Calculated properties

Formula, System, Functional, Remark, Calculated bandgap (counting any defect levels) [eV]
Sc-doped wurtzite GaN with Sc on 16.7% of cation sites, "(0001) film at 0% biaxial strain, one quasi-random Ga40Sc8N48 cell", DFT (PBEsol), the same calculation in HSE06 missed its lab check, 2.26